DFT results

HSE run on GaAgPd₂, film, in (110) orientation,, thickness ≈ 8 Å finished: calculated energy gap = 0.0 eV
GGA-PBEsol run on LuFrSe₂, film, in (112̄0) orientation,, about 8 Å thick, orientation given in the ordered crystal's axes, with rubidium in place of the outermost francium finished: average nearest-neighbor distance ⟨d_NN⟩ = 2.902 angstrom, distance between the outermost atomic planes = 6.671 angstrom, nearest-neighbour separation between a substitutional atom and the host film = 3.700 angstrom
GGA-PBEsol run on AlInNSb (P3m1, no. 156) (remark: doubtful) finished: average Fermi velocity = 4.007 10⁵ m/s
HSE run on Fe₂YGe₂ (I4/mmm, no. 139) (remark: doubtful: the cells may be in different spin or electronic states, so their differences needn't come from the stated change) finished: D(E) averaged from about 0.4 eV below to about 0.4 eV above E_F = 0.320 states/eV per atom, spin polarization around the Fermi energy = -2.03 %, maximum site-projected spin moment = 1.400 μB